Ta4Pt in Fmmm by HISS -> calculated band gap 0.00 eV
tetragonal In2SbSe in P4/mmm by MS2 -> calculated band gap 0.00 eV
CoNiTe4 in P21/c by rSCAN -> density of states within about 0.4 eV of the Fermi level 0.625 states/eV per atom
rhombohedral BiGaF6 in R-3, +1% biaxial strain in the (11-20) plane by hybrid DFT (HSE06) -> lowest optical phonon at the zone centre (negative if imaginary) 65.53 cm⁻¹
tetragonal VPd in P4/mmm by DFT (r2SCAN) (remark: without LO-TO splitting) -> highest zone-center phonon frequency 239 cm⁻¹
orthorhombic ReTiB2 in Amm2 by hybrid DFT (HSE06) -> transverse speed of sound in a polycrystal 4.547 km/s, elastic Debye temperature 699.1 K
tetragonal InSn in P4/mmm, at 2 GPa by DFT (r2SCAN) (remark: without LO-TO splitting) -> highest zone-center phonon frequency 95 cm⁻¹
CaNbNO2 in P4mm by DFT (r2SCAN) -> volume 13.7 Å³ per atom
tetragonal WPt8 in I4/mmm by DFT (LDA) -> density of states within about 0.2 eV of the Fermi level 0.885 states/eV per atom
hexagonal sodium hexafluorotitanate in P-62m by BLYP -> calculated band gap 3.56 eV
CaHN in Pnma by r2SCAN+D4 -> static dielectric constant 25.8
orthorhombic Hf2Ti2CN in Cmmm by DFT (r2SCAN) -> volume 14.2 Å³ per atom
Nd2Ni2GeSi in P-6m2 by DFT (r2SCAN) -> formation energy -0.73 eV per atom
tetragonal NiAu in P4/nmm, at 6 GPa by LDA+SOC -> net magnetic moment 0.20 μB per atom
orthorhombic ordered Ga0.5Al0.5As0.25P0.5Sb0.25 in Cmm2 by HISS -> hole mass (harmonic mean over directions) 0.231 m_e, shear modulus (Hill average) 49.71 GPa, Young's modulus (Hill average) 123.7 GPa, highest zone-centre vibration of the computed cell 423.4 cm⁻¹, energy of mixing from Ga2Al2As3Sb and Ga2Al2P3Sb in the Cmm2 structure 3.160 meV/atom, Poisson's ratio (Hill average) 0.244
orthorhombic diniobium carbide in Pnnm by DFT (r2SCAN) -> resistivity at 300 K 21.0 μΩ cm [experimental value: Nb2C (hcp, P63/mmc): resistivity 65 μΩ cm (298 K)]